## Zr2PdAl3 (space group R-3m, #166), +1.5% uniaxial strain along [1-100]
r²SCAN results
near-Fermi-level density of states (DOS, window half-width ≈ 0.2 eV): 0.869 states/eV per atom
energy difference ΔE with respect to the unstrained lattice: 2.553 meV/atom
uniaxial stress (tension positive): 3.107 GPa

## MgZrNi2 (space group Amm2, #38)
vdW-DF-cx results
near-Fermi-level density of states (DOS, window half-width ≈ 0.2 eV): 0.708 states/eV per atom

## Cu3PTe4 (space group P-43m)
HSE03 results
near-Fermi-level density of states (DOS, window half-width ≈ 0.2 eV): 0.241 states/eV per atom

## β-MoGe2 (space group I4/mmm)
MS2 results
near-Fermi-level density of states (DOS, window half-width ≈ 0.2 eV): 0.160 states/eV per atom
average Fermi velocity: 4.095 10⁵ m/s

## LaGe5 (space group Immm, #71), +0.75% biaxial strain in the (100) plane
GGA-PBEsol results
near-Fermi-level density of states (DOS, window half-width ≈ 0.2 eV): 0.434 states/eV per atom
energy difference ΔE with respect to the unstrained lattice: 0.981 meV/atom
average in-plane stress (σ_xx + σ_yy)/2 (tensile > 0): 1.015 GPa

## Ti (space group P6/mmm, #191), -1.2% uniaxial strain along [1-100]
rSCAN results
remark: doubtful: the average over energy may be far from the value at the Fermi level itself, and can even change the other way
near-Fermi-level density of states (DOS, window half-width ≈ 0.2 eV): 0.835 states/eV per atom

## Hf3Sn (space group Pm-3m, #221)
PBEsol+SOC results
remark: doubtful
near-Fermi-level density of states (DOS, window half-width ≈ 0.2 eV): 0.947 states/eV per atom

## ZrCuAl (space group P6_3/mmc, #194), on the lattice of TiCuAl
HSE results
near-Fermi-level density of states (DOS, window half-width ≈ 0.2 eV): 0.606 states/eV per atom

## W3NbC4 (space group P-6m2, #187)
HISS results
near-Fermi-level density of states (DOS, window half-width ≈ 0.2 eV): 0.227 states/eV per atom

## Cu2Ni3Sn2 (space group R-3m, #166)
r²SCAN results
near-Fermi-level density of states (DOS, window half-width ≈ 0.2 eV): 0.477 states/eV per atom

## V5Ga (space group Cmmm, #65)
LDA results
near-Fermi-level density of states (DOS, window half-width ≈ 0.2 eV): 0.953 states/eV per atom

## LaLi4In (space group Cmmm, #65)
HSE03 results
near-Fermi-level density of states (DOS, window half-width ≈ 0.2 eV): 0.522 states/eV per atom